Calculated properties

compound  symmetry  theory  V/N [Å^3/atom]
ordered Cd0.5Hg0.25Zn0.25Se0.75S0.25  Pmm2  Stillinger-Weber (force field)  25.7
BaMg2Zn2  I4/mmm  r²SCAN  26.1